Computed values

When Cu substituting for Ru at the Σ3 (111)[1$\bar{1}$0] symmetric tilt grain boundary in RuAl with the CsCl structure (solute on the Ru site 1.2 Å away from the interface plane, boundary area of 0.62 nm² per solute atom) is calculated with r2SCAN (remark: not checked against measurements), the bulk-to-segregation-site energy difference for the solute, substitutional in bulk RuAl as reference (negative = exothermic segregation) is 0.17 eV.